Calculated properties

LiF(100), ligand transfer F* + AlF(CH3)2 → CH3* + AlF2(CH3), which hands CH3 to a top Li atom (originally bonded to 5 F), 1.18 nm² cell by r²SCAN+rVV10 → length of the C–Li bond formed in the reaction, in the product geometry 2.34 Å